Ru (0001), bare, reaction Hf(NEtMe)4 → Hf(NEtMe)3* + NEtMe* (Hf(NEtMe)4 = tetrakis(ethylmethylamido)hafnium) at a full inhibitor layer of butanal (bound by butanal → C4H7O* + ½ H2; 3.8 per nm²), less one molecule per cell,, 1.57 nm² surface unit cell, gas-phase pressure of 10 Pa | transition-state theory on r²SCAN+rVV10 (remark: not checked against measurements; the product can fall back, so it assumes a further step that takes 1 s; with estimated vibrations) | lg(r_net / s⁻¹) per site, competing pathways excluded, T = 150 °C -8.5 | lg(r_net / s⁻¹) per site, competing pathways excluded, T = 250 °C -8.3 | lg(r_net / s⁻¹) per site, competing pathways excluded, T = 350 °C -8.9
amorphous SiO2 with 4.1 OH per nm², reaction [C4H12NSi]* + Ru(cymene)(chd) → [C4H12NSi]Ru(cymene)* + chd (Ru(cymene)(chd) = (1,3-cyclohexadiene)(p-cymene)ruthenium) at a full inhibitor layer of bis(dimethylamino)dimethylsilane (bound by SiMe2(NMe2)2 + H* → SiC4H12N* + C2H7N; 2.1 per nm²), 1.45 nm² cell, gas at 10 Pa | transition-state theory on HSE06-D3(BJ)//r²SCAN+rVV10 (remark: not checked against measurements; a spectator ligand has slipped on or left its metal; no saddle was found; one patch of a glass that a learned potential made; the products lie above the transition state; the slab has a lower form; with estimated vibrations) | lg(r_net / s⁻¹) per site, competing pathways excluded, T = 150 °C -30.0 | lg(r_net / s⁻¹) per site, competing pathways excluded, T = 250 °C -24.3 | lg(r_net / s⁻¹) per site, competing pathways excluded, T = 350 °C -20.4
OH-terminated amorphous Al₂O₃ (7.2 OH nm⁻²), reaction O-H* + HfCl4 → O-HfCl3* + HCl at a full inhibitor layer of butylphosphonic acid (bound by BuPO3H2 + OH* → PC4H10O3* + H2O; 5.4 per nm²), 1.11 nm² surface unit cell, gas-phase pressure of 10 Pa | transition-state theory on r²SCAN+rVV10 (remark: not checked against measurements; from a constrained structure, not a true saddle; one patch of a glass that a learned potential made; the final products' energy is unknown; the reference layer relaxed to a lower form; the slab has a lower form; with estimated vibrations) | lg(r_net / s⁻¹) per site, competing pathways excluded, T = 150 °C -73.4 | lg(r_net / s⁻¹) per site, competing pathways excluded, T = 250 °C -59.4 | lg(r_net / s⁻¹) per site, competing pathways excluded, T = 350 °C -49.9
bare TiN(100), reaction Ru(EtCp)2 → Ru(EtCp)* + EtCp* (Ru(EtCp)2 = bis(ethylcyclopentadienyl)ruthenium), 1.16 nm² cell, gas at 10 Pa | transition-state theory on optB88-vdW//r²SCAN+rVV10 (remark: r2SCAN+rVV10 missed its lab check on sticking probabilities; a structure isn't fully relaxed; its electronic state is in doubt; with estimated vibrations) | lg(r_net / s⁻¹) per site, competing pathways excluded, T = 150 °C -11.3 | lg(r_net / s⁻¹) per site, competing pathways excluded, T = 250 °C -9.3 | lg(r_net / s⁻¹) per site, competing pathways excluded, T = 350 °C -7.9 | lg(r_net / s⁻¹) per site, competing pathways excluded, T = 450 °C -6.9
Cu (111), bare, reaction [C8H17S]* + Ru(EtCp)2 → EtCp* + [C8H17S]Ru(EtCp) (Ru(EtCp)2 = bis(ethylcyclopentadienyl)ruthenium) at a full inhibitor layer of 1-octanethiol (bound by OctSH → C8H17S* + ½ H2; 6.1 per nm²), less one molecule per cell,, 1.48 nm² surface unit cell, gas-phase pressure of 10 Pa | transition-state theory on optB88-vdW//r²SCAN+rVV10 (remark: not checked against measurements; a higher saddle may lie on the way; an inhibitor lifts off the surface, over an unknown barrier; from a constrained structure, not a true saddle; includes a rearrangement of the surface; the top may be a constrained point on the way into the layer; with estimated vibrations) | lg(r_net / s⁻¹) per site, competing pathways excluded, T = 150 °C -37.0 | lg(r_net / s⁻¹) per site, competing pathways excluded, T = 250 °C -29.1 | lg(r_net / s⁻¹) per site, competing pathways excluded, T = 350 °C -23.6
W (110), bare, reaction SiH(NMe2)3 → SiH(NMe2)2* + NMe2* (SiH(NMe2)3 = tris(dimethylamino)silane), 1.13 nm² surface unit cell, gas-phase pressure of 10 Pa | transition-state theory on rev-vdW-DF2//r²SCAN+rVV10 (remark: this method missed its lab check on sticking probabilities; with estimated vibrations) | lg(r_net / s⁻¹) per site, competing pathways excluded, T = 150 °C 4.3 | lg(r_net / s⁻¹) per site, competing pathways excluded, T = 250 °C 4.3 | lg(r_net / s⁻¹) per site, competing pathways excluded, T = 350 °C 4.2 | lg(r_net / s⁻¹) per site, competing pathways excluded, T = 450 °C 3.5
amorphous Si₃N₄ bearing 4.3 fluorine atoms and 4.3 NH groups per square nanometer, reaction N-H* + MoF6 → N-MoF5* + HF, 1.16 nm² surface unit cell, gas-phase pressure of 10 Pa | transition-state theory on optB88-vdW//r²SCAN+rVV10 (remark: r2SCAN+rVV10 missed its lab check on sticking probabilities; its edge-sharing tetrahedra may be unusually reactive; one patch of a glass that a learned potential made; the slab has a lower form; with estimated vibrations) | lg(r_net / s⁻¹) per site, competing pathways excluded, T = 150 °C -5.9 | lg(r_net / s⁻¹) per site, competing pathways excluded, T = 250 °C -4.9 | lg(r_net / s⁻¹) per site, competing pathways excluded, T = 350 °C -4.1 | lg(r_net / s⁻¹) per site, competing pathways excluded, T = 450 °C -3.5
OH-terminated amorphous HfO₂ (6.7 OH nm⁻²), reaction Ru(chd)(CO)3 → Ru(chd)(CO)2* + CO (Ru(chd)(CO)3 = tricarbonyl(1,3-cyclohexadiene)ruthenium), 1.19 nm² surface unit cell, gas-phase pressure of 10 Pa | transition-state theory on r²SCAN+rVV10 (remark: this method missed its lab check on sticking probabilities; one patch of a glass that a learned potential made) | lg(r_net / s⁻¹) per site, competing pathways excluded, T = 150 °C -6.6 | lg(r_net / s⁻¹) per site, competing pathways excluded, T = 250 °C -5.6 | lg(r_net / s⁻¹) per site, competing pathways excluded, T = 350 °C -4.9 | lg(r_net / s⁻¹) per site, competing pathways excluded, T = 450 °C -4.3
Cu₂O(100) model of the Cu native oxide, with 5.6 bridging OH sites per nm², reaction O-H* + MoCl5 → O-MoCl4* + HCl at a full inhibitor layer of (dimethylamino)trimethylsilane (bound by SiMe3(NMe2) + H* → SiC3H9* + C2H7N; 2.8 per nm²), less one molecule per cell,, 1.43 nm² surface unit cell, gas-phase pressure of 10 Pa | transition-state theory on rev-vdW-DF2//r²SCAN+rVV10 (remark: not checked against measurements; with estimated vibrations) | lg(r_net / s⁻¹) per site, competing pathways excluded, T = 250 °C 4.1 | lg(r_net / s⁻¹) per site, competing pathways excluded, T = 400 °C 4.1 | lg(r_net / s⁻¹) per site, competing pathways excluded, T = 550 °C 3.9
Mo (110), bare, reaction MoCl5 → MoCl4* + Cl* at a full inhibitor layer of 2,2,6,6-tetramethyl-3,5-heptanedione (enol) (bound by Hthd → C11H19O2* + ½ H2; 1.3 per nm²), 1.54 nm² surface unit cell, gas-phase pressure of 10 Pa | transition-state theory on r²SCAN+rVV10 (remark: not checked against measurements; an upper limit; other bonds change too; with estimated vibrations) | lg(r_net / s⁻¹) per site, competing pathways excluded, T = 250 °C 4.1 | lg(r_net / s⁻¹) per site, competing pathways excluded, T = 400 °C 4.1 | lg(r_net / s⁻¹) per site, competing pathways excluded, T = 550 °C 4.0
OH-terminated amorphous TiO₂ (4.1 OH nm⁻²), reaction O-[C4H12NSi]* + TiCl4 → O-TiCl3* + [C4H12NSi]Cl* at a full inhibitor layer of bis(dimethylamino)dimethylsilane (bound by SiMe2(NMe2)2 + H* → SiC4H12N* + C2H7N; 2.0 per nm²), 1.46 nm² surface unit cell, gas-phase pressure of 10 Pa | transition-state theory on r²SCAN+rVV10 (remark: not checked against measurements; one patch of a glass that a learned potential made; the product can fall back, so it assumes a further step that takes 1 s; with estimated vibrations) | lg(r_net / s⁻¹) per site, competing pathways excluded, T = 150 °C -8.1 | lg(r_net / s⁻¹) per site, competing pathways excluded, T = 250 °C -9.2 | lg(r_net / s⁻¹) per site, competing pathways excluded, T = 350 °C -9.9